AgCdInS3 (space group Cm) was studied in r2SCAN+rVV10, where its 1D u_rms(Ag) at 0 K equals 0.059 Å, its 1D u_rms(Cd) at 0 K equals 0.049 Å, its 1D u_rms(In) at 0 K equals 0.044 Å and its 1D u_rms(S) at 0 K equals 0.055 Å.